Compound & Space group & Theory & Calculated band gap [eV] \\
\hline
TiFe3Co4 & Pmmm & DFT-r2SCAN & 0.00 \\